Calculated properties

Formula; Space group; Case; Method; E(ε) − E(0) [meV atom⁻¹]; Uniaxial stress (tension positive) [GPa]
SrPbGe₂O₆; Fm3̄m; uniaxial strain ∥ [111]: +1.5%, transverse dimensions constant; GGA-PBEsol; 2.698; 5.404
triclinic Mg₂V₂O₇; -; +1% strain applied along the [010] axis; r2SCAN+rVV10; 0.408; 1.094